DFT results

Compound	Symmetry	Method	Effective mass of electrons [m₀]
ScInBi2O6	R3	DFT (r2SCAN)	0.72